Computed values

DD-PBE0 predicts that a peroxide defect formed by hole self-trapping (charge state +2) in amorphous In-Ga-Zn-O (In:Ga:Zn = 1:4:1) (on atoms within a few Å of an O site at the top of the valence band, originally bonded to Ga at 1.80 Å, In at 2.07 Å, Zn at 2.09 Å, Fermi level at the conduction band minimum, against the perfect film) (remark: a learned potential made the glass; not checked against measurements, and a related check on crystals missed; one site in one model; includes a lasting rearrangement of the glass) has a formation energy (charge +2) of 4.86 eV. r2SCAN + spin-orbit coupling predicts that Hf₂In₅ [P4/mbm] (r²SCAN geometry) has a ballistic conductance per area (across the (001) plane) of 0.546 ×10¹⁵ S/m², a ballistic conductance per area (across the (100) plane) of 0.206 ×10¹⁵ S/m², a ballistic conductance per area (across the (110) plane) of 0.196 ×10¹⁵ S/m², a ballistic conductance per area (across the (101) plane) of 0.528 ×10¹⁵ S/m² and a ballistic conductance per area (across the (111) plane) of 0.511 ×10¹⁵ S/m². HSE06 ΔSCF on r2SCAN geometries gives an O atom (of a hydroxyl; neighbours In at 2.20 Å (which has 6 O), In at 2.22 Å (6 O), In at 2.22 Å (6 O); H at 0.982 Å; 0.98 Å from the defect) at interstitial H (charge +1; as a hydroxyl; nearest metals Zn at 2.4 Å, Zn at 2.4 Å, In at 2.7 Å, In at 2.7 Å and In at 2.7 Å) in amorphous InGaZnO4 of low density (5.24 g/cm³) (remark: a learned potential made the glass; without the cell's charged background, about 0.2 eV higher per unit of positive charge) a core-level O 1s binding-energy shift (relative to its element's mean in the defect-free film) of 1.38 eV. r2SCAN+rVV10 predicts that the reaction O-H* + HfCpCl3 → O-HfCl3* + CpH (HfCpCl3 = trichloro(cyclopentadienyl)hafnium) on hydroxylated m-ZrO₂(1̄11) slab carrying 4.5 bridging OH per nm² (slab cell with a surface area of 1.33 nm²) has a length of the new Hf-O bond in the product of 1.86 Å. PBEsol ΔSCF on r2SCAN geometries gives Si on Ge's site in α-quartz GeO2 [P3121] (charge 0, atom: Ge with 4 O at 1.74 to 1.76 Å, 3.1 Å from the defect) (remark: such values missed their lab check) a core-level Ge 2p binding-energy shift (relative to the perfect crystal) of 0.07 eV. r2SCAN+rVV10//rev-vdW-DF2 gives CH₃I(a) → CH₃(a) + I(a) on the Si-terminated (110) face of Mo₃Si (remark: not checked against measurements) a reaction energy (each species adsorbed separately) of -1.20 eV. r2SCAN+rVV10 gives wurtzite GaN with Sc on 45.8% of the cation sites (stress-free, one quasi-random Ga26Sc22N48 cell, single domain) (remark: not checked against measurements) a piezoelectric constant e33 of 2.24 C/m², a piezoelectric constant e31 of -0.59 C/m², a piezoelectric constant e15 of -0.22 C/m² and a piezoelectric constant e31,f of a clamped film of -2.20 C/m². r2SCAN+rVV10 gives a loss peak (mostly the O-H stretch of OH bonded to Si) in the infrared difference spectrum (after less before, reacting groups only, field normal to the surface, 20 cm-1 line width) of the step O-H* + Hf(NEtMe)4 → O-Hf(NEtMe)3* + HNEtMe on a-SiO₂ surface at a coverage of 4.1 OH/nm² (A_cell = 1.5 nm²) (remark: not checked against measurements; one small patch, and a learned potential made the glass; the product may have lower forms) an infrared intensity lost (per cell, as that of one line of the same height) of 60 km/mol. r2SCAN+rVV10 predicts that a free-standing fluorite (Fm-3m) CeO₂(110) slab with 8 cation layers (2 O adsorbed as peroxide per 42 Å² cell on each surface) (remark: not checked against measurements) has an effective coordination number in cation layer 1 (counted from the surface, mean of both faces) of 6.6, an effective coordination number in cation layer 2 (counted from the surface, mean of both faces) of 8.3, an effective coordination number in cation layer 3 (counted from the surface, mean of both faces) of 8.0 and an effective coordination number in cation layer 4 (counted from the surface, mean of both faces) of 8.0. r2SCAN + Boltzmann transport with a constant relaxation time predicts that L12 TiPt3 [Pm-3m] (r2SCAN structure) (remark: this method missed its lab check on Hall coefficients for a constant mean free path; the mean Hall coefficient's sign depends on the scattering that is assumed; may not be converged) has an ordinary weak-field Hall coefficient at 295 K (negative if electron-like) of 13.8 ×10⁻¹⁰ m³/C. harmonic transition-state theory on RPBE//rev-vdW-DF2 predicts that the CHC* + O* → C2* + OH* step on the (110) surface of W has a log10 of the forward rate constant in s⁻¹ (200 °C, per site at unit coverages) of -5.9, a log10 of the forward rate constant in s⁻¹ (300 °C, per site at unit coverages) of -2.6, a log10 of the forward rate constant in s⁻¹ (400 °C, per site at unit coverages) of -0.2 and a log10 of the backward rate constant in s⁻¹ (300 °C, per site at unit coverages) of 7.7. LDA gives an SnS-type monolayer of GeS (at -1% biaxial strain, relaxed from a polar start) (remark: not checked against measurements) a lattice constant along the armchair axis of 3.925 Å, a lattice constant along the zigzag axis of 3.678 Å, a thickness between its outer atomic planes of 2.41 Å, a polar displacement of the metals along the armchair axis of 0.291 Å, an in-plane 2D polarization of 349 pC/m and an effective charge of a metal atom over its polar displacement of 5.4 e.